Calculated properties

[rVV10] MnFeP2Te6 (R3), sheet, 1 layer: work function = 4.67 eV
[PBE+D3(BJ)] cupric oxide, film with its surfaces parallel to the (101) planes, around 8 Å in thickness: density of states within about 0.2 eV of the Fermi level = 0.691 states/eV per atom